DFT results

wakefieldite (yttrium orthovanadate), K incorporated on the Y sublattice, 1 in 6 by GGA-PBEsol (remark: doubtful: the moment doesn't fit the electron count, so bands are partly filled on this k-mesh) => calculated largest gap near E$_{F}$ 2.928 eV, calculated energy gap between occupied and unoccupied states 0.000 eV; vs expt.: undoped YVO4 (I41/amd): band gap 3.8 eV
Au$_{6}$Ag$_{5}$Ge in C2/m, monoclinic by GGA-PBEsol => elastic Debye temperature θ$_{D}$ 163.4 K